Simulation summary

DFT (PBEsol) gives SrTiO3 (strontium titanium trioxide) [Pm-3m] (in the SrHfO3 lattice) a Poisson's ratio (Hill) of 0.169, a v_L (polycrystal) of 6.481 km/s, a v_t (polycrystal) of 4.089 km/s and a θ_D^el of 559.8 K. Measurements on SrTiO3 (perovskite, Pm-3m) find a longitudinal speed of sound of 8.03 km/s (isotropic aggregate). Measurements on unstrained SrTiO3 (Pm-3m) find a Poisson's ratio of 0.23. Measurements on unstrained SrTiO3 (perovskite structure, Pm-3m) find a transverse speed of sound of 4.78 km/s (polycrystal). Measurements on unstrained SrTiO3 (perovskite, Pm-3m) find a Debye temperature of 689.6 K (298 K, from elastic constants, from room-temperature elastic constants).
r2SCAN+D3(BJ) predicts that WReTiNbS8 [Pmm2] has a density of 5.787 g/cc, a mean distance to the closest neighbouring atom of 2.411 Å, a unit-cell parameter a of 3.272 Å, a b-axis length of 12.01 Å, a c-axis lattice parameter of 5.603 Å and a mean bond length between the Ti site and its 6 nearest neighbours of 2.423 Å.
PBE+D3(BJ) predicts that WTaS4 [Cm] (+1.2% uniaxial strain parallel to [100]) has a strain energy of 0.339 meV atom⁻¹ and a uniaxial stress (tension positive) of 0.678 GPa.
DFT (PBEsol) predicts that cubic lanthanum aluminium oxide [Pm-3m] (+1.6% biaxial strain parallel to (001)) (remark: doubtful) has a hole effective mass (harmonic mean over directions) of 0.893 m_e.
DFT-LDA predicts that Sc2Ge2Se5 [P-3m1] has an electron effective mass m* of 0.23 m_e.
DFT (PBEsol) predicts that VTiO4 [Pmn21] has a mean density of states in a window of roughly ±0.4 eV centred on E_F of 0.349 states/eV per atom, a spin polarization near E_F of 85.48 % and a maximum site-projected spin moment of 0.976 Bohr magnetons.
PET-OMat-S (machine-learned potential) predicts that ordered W0.5Mo0.5O3 [Pmm2] has a lowest zone-center optical phonon frequency (negative if imaginary) of -280.1 cm⁻¹.
rev-vdW-DF2 predicts that CuGeSb2Se5 [P3m1] has a mean density of states in a window of roughly ±0.2 eV centred on E_F of 0.451 states/eV per atom.
r2SCAN meta-GGA gives CoRuSi4 [P4/mmm] an E_f of -0.35 eV/atom.
MACE-MPA-0+D3(BJ) (machine-learned potential) predicts that Se [P21/c] (-1.5% biaxial strain in the (001) plane, other dimensions held) has a strain energy of 1.296 meV atom⁻¹ and a mean in-plane stress σ_∥ (positive = tensile) of -0.464 GPa.
DFT (PBEsol) gives Tl3SbO3 [R3m] a density of 9.048 g/cc, a mean distance to the closest neighbouring atom of 2.230 Å, a unit-cell parameter a of 8.637 Å, a c-axis lattice parameter of 6.672 Å and an O-site bond distance averaged over the first neighbor shell of 1.988 Å.
r2SCAN meta-GGA predicts that ordered Mg0.5Zn0.5S [Cm] has a minimum distance from Zn to its nearest neighbors of 2.328 Å and a distance from zinc to the furthest atom in its first coordination sphere of 2.354 Å.